First-principles data

compound  space group  theory  cell volume per atom [Å^3/atom]
Zr4Te8F  P3m1  DFT-r2SCAN  31
Ti5V7Ge8C8  P-3m1  DFT-r2SCAN  12